First-principles data

1. monoclinic TaNi₅ [P2/m]: SevenNet-0 (machine-learned potential) isotropic shear modulus μ (Hill approximation) 64.87 GPa, VRH Young's modulus 177.6 GPa, ν (Hill average) 0.369, v_L (polycrystal) 5.276 km/s, transverse acoustic velocity v_T in polycrystalline form 2.407 km/s, θ_D from the mean sound velocity 355.5 K
2. Ag7In3 [C2/m]: PET-OMat-S (machine-learned potential) isotropic shear modulus μ (Hill approximation) 15.45 GPa, VRH Young's modulus 43.15 GPa, ν (Hill average) 0.396, v_L (polycrystal) 3.089 km/s, transverse acoustic velocity v_T in polycrystalline form 1.281 km/s, θ_D from the mean sound velocity 160.6 K
3. tetragonal Ta₈VCr₃Fe₄ [P4/mmm]: PET-OMat-S (machine-learned potential) isotropic shear modulus μ (Hill approximation) 80.33 GPa, VRH Young's modulus 214.3 GPa, maximum phonon frequency at Γ (simulation cell) 314.3 cm-1, energy of mixing ΔE_mix (reference states: Ta₂CrFe and Ta₂VFe, both in space group Pm3̄m) 2.821 meV/atom, ν (Hill average) 0.334, v_L (polycrystal) 4.918 km/s
4. monoclinic Ba₂SrAl₂As₄ [C2/m]: DFT (PBEsol) isotropic shear modulus μ (Hill approximation) 24.27 GPa, VRH Young's modulus 60.97 GPa, ν (Hill average) 0.256, v_L (polycrystal) 3.912 km/s, transverse acoustic velocity v_T in polycrystalline form 2.240 km/s, θ_D from the mean sound velocity 246.0 K
5. Rb10CuAuO4Te2 [I4/mmm]: MACE-MPA-0 (machine-learned potential) isotropic shear modulus μ (Hill approximation) 9.98 GPa, VRH Young's modulus 25.73 GPa, maximum phonon frequency at Γ (simulation cell) 620.4 cm-1, energy of mixing ΔE_mix (reference states: Rb₅CuO₂Te and Rb₅AuO₂Te, both in space group P4/mmm) 0.029 meV/atom, ν (Hill average) 0.290, v_L (polycrystal) 2.941 km/s
6. hexagonal Ag₂PdSn [P6̄m2]: PET-OMAD-S (machine-learned potential) isotropic shear modulus μ (Hill approximation) 17.45 GPa, VRH Young's modulus 49.43 GPa, elastic stiffness constant C11 127.8 GPa, elastic stiffness constant C12 93.72 GPa, elastic stiffness constant C13 75.20 GPa, elastic stiffness constant C33 144.8 GPa
7. monoclinic Mo₆MnFeAl₄C₄ [Cm]: PET-OMat-S (machine-learned potential) isotropic shear modulus μ (Hill approximation) 89.16 GPa, VRH Young's modulus 229.0 GPa, maximum phonon frequency at Γ (simulation cell) 670.5 cm-1, energy of mixing ΔE_mix (reference states: Mo₃MnAl₂C₂ and Mo₃FeAl₂C₂, both in space group P3m1) 2.524 meV/atom, ν (Hill average) 0.284, v_L (polycrystal) 6.566 km/s
8. tetragonal CuAgAl₂Te₄ [I4̄]: PET-OMat-S (machine-learned potential) isotropic shear modulus μ (Hill approximation) 18.59 GPa, VRH Young's modulus 49.16 GPa, energy of mixing ΔE_mix (reference states: CuAlTe₂ and AgAlTe₂, both in space group I4̄2d) 6.192 meV/atom, ν (Hill average) 0.323, v_L (polycrystal) 3.713 km/s, transverse acoustic velocity v_T in polycrystalline form 1.901 km/s
9. monoclinic MnFeIr₄Ga₈ [C2/m]: PET-OMat-S (machine-learned potential) isotropic shear modulus μ (Hill approximation) 43.14 GPa, VRH Young's modulus 117.5 GPa, maximum phonon frequency at Γ (simulation cell) 249.8 cm-1, energy of mixing ΔE_mix (reference states: MnIr₂Ga₄ and FeIr₂Ga₄, both in space group R3̄m) -1.098 meV/atom, ν (Hill average) 0.362, v_L (polycrystal) 4.240 km/s
10. SrCaSi [P4/nmm]: SevenNet-l3i5 (machine-learned potential) isotropic shear modulus μ (Hill approximation) 17.01 GPa, VRH Young's modulus 43.71 GPa, elastic stiffness constant C11 63.73 GPa, elastic stiffness constant C12 9.40 GPa, elastic stiffness constant C13 24.90 GPa, elastic stiffness constant C33 60.67 GPa
11. orthorhombic Ti₆W₃CoNi₂ [Cmmm]: EAM (force field) isotropic shear modulus μ (Hill approximation) 64.33 GPa, VRH Young's modulus 170.7 GPa, maximum phonon frequency at Γ (simulation cell) 284.1 cm-1, energy of mixing ΔE_mix (reference states: Ti₂WCo and Ti₂WNi, both in space group P4/mmm) 0.013 meV/atom, ν (Hill average) 0.327, v_L (polycrystal) 5.269 km/s
12. monoclinic Nb₃VAs₄Te₄ [C2]: PET-OMat-S (machine-learned potential) isotropic shear modulus μ (Hill approximation) 59.45 GPa, VRH Young's modulus 144.2 GPa, maximum phonon frequency at Γ (simulation cell) 259.9 cm-1, energy of mixing ΔE_mix (reference states: NbAsTe and VAsTe, both in space group Immm) 7.855 meV/atom, ν (Hill average) 0.213, v_L (polycrystal) 4.619 km/s
13. monoclinic CdGa₄O₇ [C2/c]: GFN1-xTB (tight binding) isotropic shear modulus μ (Hill approximation) 24.95 GPa, VRH Young's modulus 63.69 GPa, ν (Hill average) 0.276
14. ZnPb3Se4 [Pm-3m]: HSE06 hybrid DFT isotropic shear modulus μ (Hill approximation) 28.97 GPa, VRH Young's modulus 73.53 GPa, maximum phonon frequency at Γ (simulation cell) 104.9 cm-1, ν (Hill average) 0.269, v_L (polycrystal) 3.459 km/s, transverse acoustic velocity v_T in polycrystalline form 1.944 km/s
15. tetragonal SrCaZnN₂ [I4mm]: HSE06 hybrid DFT isotropic shear modulus μ (Hill approximation) 40.65 GPa, VRH Young's modulus 103.7 GPa, elastic stiffness constant C11 137.7 GPa, elastic stiffness constant C12 28.08 GPa, elastic stiffness constant C13 44.44 GPa, elastic stiffness constant C33 202.4 GPa
16. triclinic SrMg₅SeS₅ [P1]: PET-OMAD-S (machine-learned potential) isotropic shear modulus μ (Hill approximation) 43.41 GPa, VRH Young's modulus 107.2 GPa, maximum phonon frequency at Γ (simulation cell) 338.9 cm-1, energy of mixing ΔE_mix (reference states: SrMg₅Se₆ and SrMg₅S₆, both in space group C2/m) 6.065 meV/atom, ν (Hill average) 0.235, v_L (polycrystal) 6.251 km/s
17. orthorhombic Zn₂GaPN₄ [Pmn2₁]: PET-OMAD-S+D3(BJ) (machine-learned potential) isotropic shear modulus μ (Hill approximation) 98.89 GPa, VRH Young's modulus 253.7 GPa, maximum phonon frequency at Γ (simulation cell) 919.5 cm-1, ν (Hill average) 0.283, v_L (polycrystal) 7.545 km/s, transverse acoustic velocity v_T in polycrystalline form 4.151 km/s
18. Ta3Nb4N7 [P3m1]: DFT (PBEsol) isotropic shear modulus μ (Hill approximation) 240.4 GPa, VRH Young's modulus 586.2 GPa, elastic stiffness constant C11 634.0 GPa, elastic stiffness constant C12 216.8 GPa, elastic stiffness constant C13 153.3 GPa
19. Fe2Al [I4/mmm]: PET-OMat-S (machine-learned potential) isotropic shear modulus μ (Hill approximation) 72.89 GPa, VRH Young's modulus 181.4 GPa, elastic stiffness constant C11 153.1 GPa, elastic stiffness constant C12 75.45 GPa, elastic stiffness constant C13 108.5 GPa, elastic stiffness constant C33 210.0 GPa
20. orthorhombic GaAl₃P₂As₂ [Amm2]: LC-ωPBE isotropic shear modulus μ (Hill approximation) 54.63 GPa, VRH Young's modulus 137.9 GPa, ν (Hill average) 0.263, Vickers hardness predicted by an empirical model 8.249 GPa, v_L (polycrystal) 6.871 km/s, transverse acoustic velocity v_T in polycrystalline form 3.898 km/s
21. monoclinic Sr₂Ca₂Si₃GeN₄ [Pm]: PET-OMat-S (machine-learned potential) isotropic shear modulus μ (Hill approximation) 37.52 GPa, VRH Young's modulus 95.77 GPa, maximum phonon frequency at Γ (simulation cell) 863.5 cm-1, ν (Hill average) 0.276, v_L (polycrystal) 5.588 km/s, transverse acoustic velocity v_T in polycrystalline form 3.108 km/s
22. Rh3Si [I4/mcm]: MACE-MPA-0 (machine-learned potential) isotropic shear modulus μ (Hill approximation) 84.85 GPa, VRH Young's modulus 226.8 GPa, elastic stiffness constant C11 325.8 GPa, elastic stiffness constant C12 154.5 GPa, elastic stiffness constant C13 191.2 GPa, elastic stiffness constant C33 364.1 GPa
23. InAlS3 [C2/m]: MACE-MPA-0+D3(BJ) (machine-learned potential) isotropic shear modulus μ (Hill approximation) 18.78 GPa, VRH Young's modulus 48.24 GPa, ν (Hill average) 0.284
24. tetragonal Pt₃Ni₅ [P4/mmm]: MACE-MPA-0 (machine-learned potential) isotropic shear modulus μ (Hill approximation) 87.41 GPa, VRH Young's modulus 231.5 GPa, elastic stiffness constant C11 358.2 GPa, elastic stiffness constant C12 133.2 GPa, elastic stiffness constant C13 183.4 GPa, elastic stiffness constant C33 263.3 GPa